Computed values

compound & system & method & remark & result \\
\hline
adsorbate-free Ta (110) facet & Ru atom (in C5H5Ru; bonded to 5 C, and to 4 Ta of the surface) of the adsorbed product of the step RuCp2 → Ru(C5H5)* + C5H5*, 0.81 nm⁻² coverage & PBEsol ΔSCF on r2SCAN+rVV10 geometries & not checked against measurements; the product may have lower forms; less sure for a transition metal in a compound & core-level Ru 3d5/2 binding-energy shift (relative to Ru bonded to 10 C in gaseous RuCp2, after adding the adsorbate-free surface's work function) -1.36 eV \\
H-terminated Si(110) (one H per top-layer Si atom) & Ru atom (in HO4Ru; bonded to H and 4 O, and to 2 Si of the surface) of reacted RuO4 (split into HO3Ru (with H from the slab, on Si) and O (on Si)), 0.80 nm⁻² coverage & r2SCAN ΔSCF on r2SCAN+rVV10 geometries & not checked against measurements; other products may be lower; less sure for a transition metal in a compound & Ru 3d5/2 BE shift from Ru with 4 bonded O neighbors in RuO$_{4}$ vapor -10.25 eV; initial-state contribution to the ruthenium 3d5/2 chemical shift from ruthenium with 4 bonded oxygen neighbours in RuO$_{4}$ vapour -6.69 eV; Ru 3d5/2 BE shift due to final-state effects, referenced to Ru with 4 bonded O neighbors in RuO$_{4}$ vapor -3.56 eV \\
bare Ru(0001) & Ru atom (bonded to 5 C, and to 4 Ru of the surface) of intact adsorbed (benzene)(1,3-cyclohexadiene)ruthenium, coverage 0.99 per nm² & r2SCAN ΔSCF on r2SCAN+rVV10 geometries & not checked against measurements; partly dissociated, with a bond stretched by over 18%; less sure for a transition metal in a compound & core-level Ru 3d5/2 binding-energy shift (relative to Ru bonded to 10 C in gaseous Ru(C6H6)(chd), after adding the adsorbate-free surface's work function) -0.51 eV; initial-state part of the Ru 3d5/2 shift (relative to Ru bonded to 10 C in gaseous Ru(C6H6)(chd), after adding the adsorbate-free surface's work function) 2.15 eV; final-state (screening) part of the Ru 3d5/2 shift (relative to Ru bonded to 10 C in gaseous Ru(C6H6)(chd), after adding the adsorbate-free surface's work function) -2.66 eV \\